Calculated properties

crystal; symmetry; functional; result
CaAgZn2F8; I-4m2; DFT (r2SCAN); "electrons per atom (filled shells, Ag 4d) 9.3; band centre from the valence band top (filled shells, Ag 4d) -1.82 eV; electrons per atom (filled shells, Zn 3d) 9.9; band centre from the valence band top (filled shells, Zn 3d) -3.41 eV; electrons per atom (filled shells, F 2p) 5.8; band centre from the valence band top (filled shells, F 2p) -2.49 eV"
Ni4Al; I4/m; DFT (r2SCAN); "electrons per atom (filled shells, Ni 3d) 8.9; band centre from the Fermi level (filled shells, Ni 3d) -2.11 eV; electrons per atom (filled shells, Al 3p) 2.6; band centre from the Fermi level (filled shells, Al 3p) -4.23 eV"
BaRh2P2; C2/c; DFT (r2SCAN); "electrons per atom (filled shells, Ba 5p) 6.0; band centre from the Fermi level (filled shells, Ba 5p) -13.60 eV; electrons per atom (filled shells, Rh 4d) 8.4; band centre from the Fermi level (filled shells, Rh 4d) -3.30 eV; electrons per atom (filled shells, P 3p) 3.7; band centre from the Fermi level (filled shells, P 3p) -4.33 eV"
EuY2Cu2Al7; R-3m; DFT (r2SCAN); "electrons per atom (filled shells, Cu 3d) 9.7; band centre from the Fermi level (filled shells, Cu 3d) -3.58 eV; electrons per atom (filled shells, Al 3p) 2.3; band centre from the Fermi level (filled shells, Al 3p) -3.14 eV"
C7H5BF2O3; P21/c; r2SCAN+rVV10; "electrons per atom (filled shells, O 2p) 4.8; band centre from the valence band top (filled shells, O 2p) -3.92 eV; electrons per atom (filled shells, F 2p) 5.2; band centre from the valence band top (filled shells, F 2p) -5.86 eV"
CaNbO3; P-1; DFT (r2SCAN); "electrons per atom (filled shells, Nb 4d) 2.9; band centre from the valence band top (filled shells, Nb 4d) -4.66 eV; electrons per atom (filled shells, O 2p) 5.0; band centre from the valence band top (filled shells, O 2p) -4.90 eV"
BaBi2S4; P-6; r2SCAN+rVV10; "electrons per atom (filled shells, Ba 5p) 6.0; band centre from the valence band top (filled shells, Ba 5p) -12.17 eV; electrons per atom (filled shells, Bi 6s) 2.0; band centre from the valence band top (filled shells, Bi 6s) -9.86 eV; electrons per atom (filled shells, Bi 6p) 2.2; electrons per atom (filled shells, S 3p) 4.9"
Ti3Rh2Zn3; P-62m; DFT (r2SCAN); "electrons per atom (filled shells, Ti 3d) 3.0; band centre from the Fermi level (filled shells, Ti 3d) -2.07 eV; electrons per atom (filled shells, Rh 4d) 8.4; band centre from the Fermi level (filled shells, Rh 4d) -3.48 eV; electrons per atom (filled shells, Zn 3d) 10; band centre from the Fermi level (filled shells, Zn 3d) -7.30 eV"
LaAgP4O12; P21/c; DFT (r2SCAN); "electrons per atom (filled shells, P 3p) 1.1; band centre from the valence band top (filled shells, P 3p) -6.44 eV; electrons per atom (filled shells, O 2p) 4.9; band centre from the valence band top (filled shells, O 2p) -3.74 eV"
BaRu2Sn2B; P4/mmm; DFT (r2SCAN); "electrons per atom (filled shells, Ba 5p) 5.9; band centre from the Fermi level (filled shells, Ba 5p) -14.03 eV; electrons per atom (filled shells, Ru 4d) 7.5; band centre from the Fermi level (filled shells, Ru 4d) -2.84 eV; electrons per atom (filled shells, Sn 5s) 1.5; band centre from the Fermi level (filled shells, Sn 5s) -7.91 eV"
TiCuAuAl; F-43m; DFT (r2SCAN); "electrons per atom (filled shells, Ti 3d) 3.0; band centre from the Fermi level (filled shells, Ti 3d) -2.45 eV; electrons per atom (filled shells, Cu 3d) 9.7; band centre from the Fermi level (filled shells, Cu 3d) -3.72 eV; electrons per atom (filled shells, Au 5d) 9.5; band centre from the Fermi level (filled shells, Au 5d) -6.28 eV"
La2Ir4AlSn3; P-4m2; DFT (r2SCAN); "electrons per atom (filled shells, La 5d) 2.0; band centre from the Fermi level (filled shells, La 5d) -2.59 eV; electrons per atom (filled shells, La 4f) 0.2; band centre from the Fermi level (filled shells, La 4f) -1.78 eV; electrons per atom (filled shells, Ir 5d) 8.2; band centre from the Fermi level (filled shells, Ir 5d) -2.61 eV"
Nb5Mo4Zn; P4/mmm; DFT (r2SCAN); "electrons per atom (filled shells, Nb 4d) 4.2; band centre from the Fermi level (filled shells, Nb 4d) -2.10 eV; electrons per atom (filled shells, Mo 4d) 5.3; band centre from the Fermi level (filled shells, Mo 4d) -2.02 eV; electrons per atom (filled shells, Zn 3d) 9.9; band centre from the Fermi level (filled shells, Zn 3d) -7.23 eV"
YInO3; R-3c; DFT (r2SCAN); "electrons per atom (filled shells, Y 4d) 1.2; band centre from the valence band top (filled shells, Y 4d) -2.32 eV; electrons per atom (filled shells, In 5s) 0.5; band centre from the valence band top (filled shells, In 5s) -4.87 eV; electrons per atom (filled shells, In 5p) 0.7; band centre from the valence band top (filled shells, In 5p) -2.98 eV"
Ga7Al5; C2/m; DFT (r2SCAN); "electrons per atom (filled shells, Ga 4s) 1.2; band centre from the Fermi level (filled shells, Ga 4s) -5.40 eV; electrons per atom (filled shells, Ga 4p) 1.9; band centre from the Fermi level (filled shells, Ga 4p) -4.56 eV; electrons per atom (filled shells, Al 3p) 1.9; band centre from the Fermi level (filled shells, Al 3p) -4.75 eV"
Y5Cu2Ga; I4/mcm; DFT (r2SCAN); "electrons per atom (filled shells, Ga 4p) 2.7; band centre from the Fermi level (filled shells, Ga 4p) -1.48 eV"